Computed values

Task: estimate the r2SCAN result for a pair of substitutional fluorine (replacing copper) and interstitial nitrogen atoms in Cu (Fm-3m, #225) (pair at 3.21 Å in a cell of 108 lattice sites, no bridging host atoms, 6 Cu in the first shell of N).
Answer: nearest N–Cu separation 1.89 Å